Sr6YRh(BO3)6 (R-3) was studied in GW (G0W0 from r²SCAN), where its calculated minimum direct energy gap equals 4.92 eV, its quasiparticle weight at the valence band maximum equals 0.77, its Z_CBM equals 0.78, its calculated Eg (with SOC) equals 4.84 eV and its calculated lowest direct energy gap with spin–orbit effects equals 4.84 eV.
MnRuRhSi (F-43m) was studied in r2SCAN, where its occupation n_3p per Si atom equals 2.8 and its band center ε_3p − EF of occupied Si states equals -4.85 eV.
SrSc4Ag5 (P4/mmm) was studied in r2SCAN, where its bulk modulus B0 equals 72 GPa.
Within HSE06, RbCaPuBr6 (P-31c) is found to have a calculated energy band gap of 3.5 eV.
Within r²SCAN+rVV10 shifted to the HSE06 gap, HgCdTe2 (Pmn21) is found to have a calculated energy difference ΔE (absorption onset minus band gap) of 0.07 eV, a direct absorption onset at α = 10 μm⁻¹ of 2.18 eV, an α_dir(589 nm) of 9.4 per μm and a photovoltaic efficiency limit of a 0.5 μm film from direct optical transitions of 22.4 %.
The 193Ir Mössbauer spectrum of SrCa3IrO6 (C2) was studied in r2SCAN, where its isomer shift at Ir nuclei with respect to a metallic Ir absorber equals -0.77 mm/s.
Within r2SCAN, Au6InSn (I4/mmm) is found to have a plasma frequency ωp of 6.92 eV, a Fermi velocity vF (rms) of 10.4 ×10⁵ m/s, a ρλ of 11.2 ×10⁻¹⁶ Ω m², a minimum plasma energy ħω_p of 6.69 eV, an ωp,max of 7.03 eV and a figure of merit ρλ along the optimal transport axis of 11.0 ×10⁻¹⁶ Ω m².
Within r²SCAN+rVV10, Pb3Po2Br2 (C2/m) is found to have a calculated energy band gap of 0.9 eV.
Within r2SCAN, Sr2Pt4In3Sb (P-4m2) is found to have a ρ × λ (worst axis) of 65.0 ×10⁻¹⁶ Ω m².
Within HSE06, Ti6O11(OH)2 (C2/m) is found to have a calculated minimum direct energy gap of 4.63 eV and a calculated Eg (with SOC) of 4.61 eV.
Within r2SCAN, VAl12 (Im-3) is found to have a V–Al nearest-neighbor distance of 2.70 Å.
Within r2SCAN, Pd4Au5Zn (P4/mmm) is found to have a N(EF) of 0.43 per eV per atom.